Calculated properties

GGA-PBEsol gives CoRuSi2 (P4/mmm) (remark: doubtful) a linear expansion coefficient α∥c at 300 K of 3.725 ×10⁻⁶ K⁻¹.

optB88-vdW predicts that Al2InN3 (I-4m2) has a V/N of 12.2 Å3/atom.